HSE06@PBE gives a sheet of Hf2S3Se (+1.5% uniaxial strain in its plane, at right angles to a shortest lattice vector) an ionisation energy of 6.52 eV.